DFT results

Calculations on Ag2MgGeTe4 (space group I-42m) with r²SCAN yield an energy of formation of -0.32 eV/atom.

With r²SCAN, we obtain for Hf4C3P (space group R-3m) an energy of formation of -1.15 eV/atom.

With r2SCAN+rVV10, we obtain for Ag3AsSe4 (space group Pmn21) an energy of formation of -0.09 eV/atom.

With r²SCAN, we obtain for HoRhSb (space group Pnma) an energy of formation of -1.12 eV/atom.

Calculations on LiBaP (space group P63/mmc) with r2SCAN+rVV10 yield an energy of formation of -1.12 eV/atom.

Calculations on Au6InAl2 (space group I4/mmm) with r2SCAN+rVV10 yield an energy of formation of -0.24 eV/atom.

With r²SCAN, we obtain for MnFeGa2 (space group I4/mmm) an energy of formation of -0.17 eV/atom.

Calculations on GdHgCd2 (space group Cmcm) with r²SCAN yield an energy of formation of -0.36 eV/atom.

Calculations on Hf6Zr3N (space group P63/mcm) with r²SCAN yield an energy of formation of -0.41 eV/atom.

With r2SCAN+rVV10, we obtain for Nb3SbTe3 (space group P63/m) an energy of formation of -0.50 eV/atom.

With r2SCAN+rVV10, we obtain for orthorhombic perovskite SmScO3 an energy of formation of -3.89 eV/atom.

Calculations on ThNiAl (space group P-62m) with r²SCAN yield an energy of formation of -0.60 eV/atom.